{"compound": "ScAl7N8", "space_group": "Cm", "system": "interstitial Pt, an ordered alloy", "method": "hybrid DFT (HSE06)", "remark": "a lower state may be missing; not converged with the cell's size; this method missed its lab check on levels", "zero phonon line (electron capture at charge +1) [eV]": 3.97, "relaxation energy (electron capture at charge +1) [eV]": 0.92, "mean phonon energy (electron capture at charge +1) [meV]": 69, "classical barrier to nonradiative capture (electron capture at charge +1) [eV]": 2.53, "emission peak if radiative (electron capture at charge +1) [eV]": 3.05, "emission width at 300 K (electron capture at charge +1) [eV]": 0.63}
{"compound": "amorphous oxide of In and Zn in the atomic ratio 2:1", "system": "O atom (bonded to 4 In at 2.05 to 2.23 Å), defect-free, quenched sample 5", "method": "HSE06 on r2SCAN geometries", "remark": "such values missed their lab check; a learned potential made the glass", "quadrupole coupling C_Q of ¹⁷O [MHz]": -2.01}
{"compound": "the aqueous cleavage of the Ti-N bond of Ti(OOH)(OH)2-NHTi(OH)3 (a cluster model of titanium nitride in peroxide) by HF", "system": "3 further explicit waters, etchant at 1 mol/L, a path on which the metal first binds the new group", "method": "PBE0-D3(BJ)/SMD//B3LYP-D4", "remark": "this method missed its lab check; the metal has fewer neighbors than in many solids, so may react far more easily than its film; the metal may hold too few waters; ωB97M-V's barriers on metals are below measured ones; forms with a further bridge, which can be much lower, were left out", "Gibbs energy barrier at 25 °C (largest rise from the reactants or any minimum reached first) [kJ/mol]": 22.2, "log10 of the Eyring rate per bond in s⁻¹ (25 °C, 1 mol/L of etchant)": 8.9}
{"compound": "HfB2", "space_group": "P6/mmm, #191", "system": "Mg substitutional on Hf (Mg_Hf), rich limits set by the pure elements or spontaneous vacancies, ignoring other compounds", "method": "optB86b-vdW on r2SCAN geometries", "remark": "not checked against measurements; may not be converged with the cell's size", "solution energy (Hf-rich, Mg from bulk Mg) [eV]": 2.60, "solution energy (B-rich, Mg from bulk Mg) [eV]": -0.52}
{"compound": "B-N bond hydrolysis (aq) of the BN cluster model B(NH2)2-NHB(NH2)2", "system": "3 further explicit waters, in pure water, associative path", "method": "ωB97M-V/C-PCM//B3LYP-D4", "remark": "this method missed its lab check", "Gibbs energy of the reactant complex relative to the separated reactants (25 °C) [kJ/mol]": 20.5, "Gibbs energy of the first transition state relative to the separated reactants (B-O forms, 25 °C) [kJ/mol]": 107.8, "Gibbs energy of the first intermediate relative to the separated reactants (adduct, 25 °C) [kJ/mol]": 23.8, "Gibbs energy of the second intermediate relative to the separated reactants (adduct, 25 °C) [kJ/mol]": 61.3, "Gibbs energy of the third intermediate relative to the separated reactants (adduct, 25 °C) [kJ/mol]": 54.6, "Gibbs energy of the fourth transition state relative to the separated reactants (B-N breaks, 25 °C) [kJ/mol]": 45.6}
{"compound": "amorphous SiO2 on (-201) β-Ga2O3", "system": "Si atom (bonded to 4 O at 1.57 to 1.79 Å; 3.3 Å from the defect's centre; 3.6 Å into the amorphous SiO2 from the interface) at an O vacancy (charge +2; 1.3 Å into the amorphous SiO2 from the interface) in a stack", "method": "r2SCAN ΔSCF on HSE06 geometries", "remark": "atoms' shifts narrowly missed their lab check; one small model of the interface; includes a wider rearrangement of the stack; atoms move off their sites; the frozen core made Si's shifts 12% too large in test molecules", "core-level Si 2p binding-energy shift (relative to the mean line inside the amorphous SiO2 without the defect) [eV]": 1.33}
{"compound": "Σ9 (221)[1-10] symmetric tilt grain boundary in fcc Ag", "system": "pulled along its normal at 0 K with the lateral lattice held, 80-site bicrystal 5.8 Å across at its narrowest with boundaries 14 Å apart, 450 eV cutoff", "method": "DFT (r2SCAN)", "remark": "not checked against measurements; a rearranged structure's, as it gave way in part first, so it may depend much on the loading steps; usually a few % past an instability", "ideal tensile strength (the highest normal stress) [GPa]": 8.8}
{"compound": "monoclinic HfO2", "space_group": "P2_1/c, #14", "system": "complex formed by a Ca substitutional on Hf and a N substitutional on O (Ca_Hf–N_O), charge 0, spin 1/2, on the O site with 3 Hf at a mean 2.08 Å, about C1 symmetry, nucleus: Ca with 6 O at 2.18 to 2.38 Å and 1 N at 2.43 Å, part of the defect, 2.43 Å from the atom with the most spin", "method": "hybrid DFT (HSE06)", "remark": "the isotropic part lacks core polarization", "principal ⁴³Ca hyperfine value (smallest in size) [MHz]": 1.03, "principal ⁴³Ca hyperfine value (middle in size) [MHz]": 1.19, "principal ⁴³Ca hyperfine value (largest in size) [MHz]": -3.98}
{"compound": "Ni3Si", "space_group": "Pm-3m, #221", "system": "Ca substitutional on Si (Ca_Si)", "method": "RPBE on r2SCAN geometries", "remark": "not checked against measurements", "solution energy (against bulk Ca and bulk Si) [eV]": 3.10}
{"compound": "ordered In0.25Al0.75As", "space_group": "P-43m, #215", "system": "Au substitutional on Al (Au_Al), an ordered alloy", "method": "r2SCAN with HSE06 band edges", "remark": "a lower state may be missing; a further charge may be stable", "highest stable charge [e]": 1}
{"compound": "zinc-blende ZnS", "space_group": "F-43m", "system": "Zr on Zn's site, in the growth that favours it most, with chemical potentials relative to the elements of -1.83 eV for Zr and -0.07 eV for Zn", "method": "r2SCAN with HSE06 band edges", "remark": "not checked against measurements", "formation energy with Fermi level at valence band top (charge +2) [eV]": -1.61, "formation energy with Fermi level at valence band top (charge +1) [eV]": 0.15, "formation energy with Fermi level at valence band top (charge 0) [eV]": 2.80, "formation energy with Fermi level at valence band top (charge -1) [eV]": 6.51, "formation energy with Fermi level at valence band top (charge -2) [eV]": 10.35, "formation energy with Fermi level in mid gap [eV]": 1.77}
{"compound": "LiF(100) surface", "system": "ligand transfer F* + SiF3Cl → Cl* + SiF4, which hands Cl to a top Li atom (originally bonded to 5 F), 1.18 nm² cell", "method": "r2SCAN+rVV10", "remark": "not checked against measurements", "adsorption energy before reaction (negative if bound) [eV]": -0.41, "reaction energy (from the separated reactants to the separated products) [eV]": -0.27, "reaction energy (from the separated reactants to the adsorbed products, before desorption) [eV]": -0.57, "desorption energy of the gaseous product [eV]": 0.30}
{"compound": "a-InGaZnO (In:Ga:Zn = 1:3:2)", "system": "O atom (neighbours Ga at 1.93 Å (which has 5 O), In at 2.11 Å (5 O), Ga at 2.15 Å (5 O); 2.47 Å from the defect) at an O vacancy with one H 4.2 Å away (charge 0; as H on metal; the missing O was bonded to 2 In and 1 Ga; the metals nearest to the vacant site are Ga at 1.9 Å, Zn at 1.9 Å, Zn at 2.3 Å, In at 3.1 Å and Ga at 3.8 Å)", "method": "LAK on r2SCAN geometries", "remark": "not checked against measurements; a learned potential made the glass; this form is never the stable one in HSE06", "isotropic ¹⁷O hyperfine coupling [MHz]": -27.4, "principal ¹⁷O hyperfine value (smallest in size) [MHz]": -21.8, "principal ¹⁷O hyperfine value (middle in size) [MHz]": -22.1, "principal ¹⁷O hyperfine value (largest in size) [MHz]": -38.4}
{"compound": "ordered Hf0.5Zr0.5O2", "space_group": "P-1, #2", "system": "Zn substitutional on Hf (Zn_Hf), an ordered alloy, with the pure elements as reservoirs", "method": "hybrid DFT (HSE06)", "remark": "a hybrid suits this metal reservoir poorly; not checked against measurements", "formation energy with Fermi level in mid gap [eV]": 7.73, "most stable charge with Fermi level in mid gap [e]": -2, "formation energy with Fermi level at valence band top (charge 0) [eV]": 10.44, "formation energy with Fermi level at valence band top (charge -2) [eV]": 13.18}
{"compound": "F-covered AlN(0001) (3 F per 4 topmost Al)", "system": "B atom (bonded to 3 Cl, and to F of the surface) of intact adsorbed BCl3, coverage 1.00 per nm²", "method": "r2SCAN on r2SCAN+rVV10 geometries", "remark": "the slab has an unscreened polarization field; a bond of the surface opens", "Bader charge of B (ground state) [e]": 2.14, "Bader charge of B (with the core hole, counting its charge) [e]": 0.95, "adsorbate's gain of Bader electrons with the core hole (which overstates the charge transfer)": 0.35}
{"compound": "IrAl", "space_group": "Pm-3m, #221", "system": "bound Ar–vacancy pair, with the vacancy on the Al site,, Ar next to 8 Ir and 6 Al", "method": "DFT (r2SCAN)", "remark": "not checked against measurements; the real crystal is probably full of vacancies, unlike this ideal one; the small cell strains the interstitial, raising its energy", "binding energy of interstitial Ar to the vacancy (positive if they attract, without zero-point energy) [eV]": 7.52, "binding energy of interstitial Ar to the vacancy (positive if they attract, with zero-point energy) [eV]": 7.53}
{"compound": "amorphous oxide of Ga and Zn in the atomic ratio 5:1", "system": "O atom (neighbours Ga at 1.87 Å (which has 4 O), Ga at 1.95 Å (5 O), Ga at 2.02 Å (5 O)), defect-free, quenched sample 8, 1 eV broadening, energy scale calibrated to ZnO's measured peak", "method": "r2SCAN with a full core hole", "remark": "such values missed their lab check; a learned potential made the glass", "onset of the O K-edge absorption (where the cross-section reaches 0.25 Mb) [eV]": 532.64, "centroid of the O K-edge absorption (over 528 to 548 eV) [eV]": 538.83, "peak energy of the O K-edge absorption (1st of 4 peaks) [eV]": 534.1, "peak energy of the O K-edge absorption (2nd of 4 peaks) [eV]": 537.9, "peak energy of the O K-edge absorption (3rd of 4 peaks) [eV]": 541.7, "peak energy of the O K-edge absorption (4th of 4 peaks) [eV]": 546.5}
{"compound": "bixbyite In2O3", "space_group": "Ia-3, #206", "system": "complex formed by a N substitutional on O and a Ti substitutional on In (N_O–Ti_In), charge +2, on the In site with 6 O at 2.13 to 2.23 Å, atom: Ti with 1 N at 1.93 Å and 5 O at 1.98 to 2.06 Å, part of the defect", "method": "PBEsol ΔSCF on r2SCAN geometries", "remark": "such values missed their lab check, which had only other elements", "core-level Ti 2p binding-energy shift (relative to Ti on In's site at charge +1) [eV]": -0.30}
{"compound": "amorphous oxide of In and Zn in the atomic ratio 1:3", "system": "O atom (bonded to 2 In and 2 Zn; 2.83 Å from the defect) at an O vacancy (charge 0; the missing O was bonded to 2 In and 2 Zn; nearest metals In at 1.5 Å, In at 2.0 Å, Zn at 2.5 Å, Zn at 2.9 Å and Zn at 3.0 Å)", "method": "DFT (r2SCAN)", "remark": "not checked against measurements; a learned potential made the glass; includes a lasting rearrangement of the glass; with the core hole its sign may differ", "initial-state O 1s binding-energy shift (relative to its element's mean in the defect-free film) [eV]": 0.41, "initial-state O 1s binding-energy shift (relative to the same atom without the defect) [eV]": 0.15}
{"compound": "zinc in place of an zirconium atom in amorphous Zr41Si11N48", "system": "mean over sites", "method": "RPBE on r2SCAN geometries", "remark": "not checked against measurements; a learned potential made the glass", "substitution energy (against bulk Zn and bulk Zr) [eV]": 3.03}
{"compound": "Si vacancy with added 3 H near the interface of pseudomorphic Si0.5Ge0.5 on Si(001)", "system": "3.4 Å into the Si from interface 1", "method": "TASK", "remark": "one site in one model; one charge is only metastable; the same calculation in HSE06 missed its lab check", "transition level above valence band of Si0.5Ge0.5 (+1/0) [eV]": -0.42}
{"compound": "post-reaction complex for the gas-phase ligand metathesis AlF3 + SiH(CH3)3 → AlHF2 + SiF(CH3)3", "system": "singlet", "method": "ωB97X-D3(BJ)", "Si-F distance (bond that the reaction forms) [Å]": 1.71, "Si-F Mayer bond order (bond that the reaction forms)": 0.73}
{"compound": "PtAl", "space_group": "P2_13, #198", "system": "freestanding 4.88-nm-thick (100)-oriented thin film, 40 atomic layers, both faces Al/Pt-terminated and cut 0.92 Å above the next Al/Pt layer, 300 K, current along the less conductive in-plane <100> axis", "method": "DFT (r2SCAN)", "remark": "not checked against measurements", "ballistic conductance per width [G₀/nm]": 10.0, "ballistic conductance per cross-sectional area [×10¹⁵ S/m²]": 0.160, "ratio to the bulk's ballistic conductance per area": 0.789, "ratio to the bulk's conductivity (at the same constant relaxation time)": 0.752}
{"compound": "a-InGaZnO (In:Ga:Zn = 4:1:1)", "system": "Zn atom (neighbours O at 1.91, 1.94, 1.96 and 2.08 Å; nearest metal In at 3.00 Å), defect-free, quenched sample 5", "method": "DFT (r2SCAN)", "remark": "not checked against measurements; a learned potential made the glass", "initial-state Zn 1s binding-energy shift (relative to its element's mean in the defect-free film) [eV]": 0.13}
{"compound": "TiAl3", "space_group": "I4/mmm, #139", "system": "S interstitial migration, in the slowest direction, along [001]", "method": "r2SCAN+rVV10 + harmonic transition-state theory on rescaled r2SCAN geometries and vibrations", "remark": "not checked against measurements; one saddle of the network is mostly a move of host atoms, with an assumed prefactor; most of the impurity would be trapped at vacancies, so a measured diffusivity would be lower", "log10 of the diffusivity in m²/s (100 °C)": -18.9, "log10 of the diffusivity in m²/s (400 °C)": -12.6, "log10 of the diffusivity in m²/s (800 °C)": -9.6, "activation energy of diffusion (Arrhenius slope at 400 °C) [eV]": 1.06, "log10 of the diffusion prefactor D0 in m²/s (400 °C)": -4.6}
{"compound": "otherwise clean GaN(10-10), one Mg in the nearest like top site (not bonded to the site)", "system": "reaction H* + H* → H2(g) (recombinative desorption) at two bonded surface atoms (Ga-H and N-H), 1.32 nm² cell", "method": "RPBE//r2SCAN+rVV10", "remark": "r2SCAN+rVV10 missed its lab check on barriers", "activation barrier [eV]": 2.28, "reverse barrier (from the adsorbed products) [eV]": 0.80}
{"compound": "O interstitial near the amorphous HfO2/amorphous In3GaZn2O8 interface", "system": "5.4 Å into the amorphous In3GaZn2O8 from interface 2, bonded to 2 O at charge +2, bonded to 2 In + 1 Zn at charge -2", "method": "hybrid DFT (HSE06)", "remark": "one site in one model; a metastable level; the glass itself may hold the carrier; includes a wider rearrangement of the stack; the defect moves or rebonds away from this site; not converged with the cell's size; its depth differs with its charge; this method missed its lab check", "transition level above valence band of amorphous HfO2 (-1/-2) [eV]": 1.11, "transition level below conduction band of amorphous HfO2 (-1/-2) [eV]": 4.44}
{"compound": "the aqueous cleavage of the Si-N bond of SiF3-NHSiH3 (a cluster model of silicon nitride) by H3PO4", "system": "3 further explicit waters, etchant at 1 mol/L, associative path", "method": "r2SCAN-D4/SMD//B3LYP-D4", "remark": "this method missed its lab check", "Gibbs energy of the first intermediate relative to the separated reactants (adduct, 25 °C) [kJ/mol]": 4.6}
{"compound": "bare α-Al2O3(0001)", "system": "band of the rock of CH3 bonded to Si (mixed with the antisymmetric Si-C stretch of CH3 bonded to Si; the 3rd highest in wavenumber of 4 such; one mode per cell) at the reacting site after the step SiMe3Cl → SiMe3* + Cl*, 1.4 nm² cell", "method": "DFT (PBEsol)", "remark": "not checked against measurements; other bonds also changed, which the equation doesn't show; the product may have lower forms; rough, from few k-points", "infrared intensity (per cell, summed over both in-plane directions) [km/mol]": 160}
{"compound": "4H-SiC", "system": "complex formed by a S substitutional on C and a vanadium substitutional on Si, 4H polytype, charge +1, C3v symmetry", "method": "HSE06 at r2SCAN's lattice", "mean distance from S to 3 Si neighbours (for the defect's S) [Å]": 2.176}
{"compound": "GaAs (110) surface, bare before adsorption, with 1.5 × 10¹⁴ Br atoms/cm² adsorbed", "system": "1.35 nm² cell", "method": "r2SCAN+rVV10", "mean Bader charge (added Br bonded to 1 As) [e]": -0.37, "mean Br-As bond length (added Br bonded to 1 As) [Å]": 2.363}
{"compound": "Bi impurity in the bcc-Mo Σ3(110) twist GB", "system": "one solute atom per 0.84 nm²", "method": "DFT (PBEsol)", "remark": "only its sign in r2SCAN was checked against measurements", "Rice-Wang change in the work of separation per solute atom (negative if embrittling) (solute at its most stable site on either fracture surface) [eV]": -3.64}